Simulation summary

1. 2H-tantalum disulphide in P6$_3$/mmc: rVV10+SOC density of states within about 0.4 eV of the Fermi level 0.636 states/eV per atom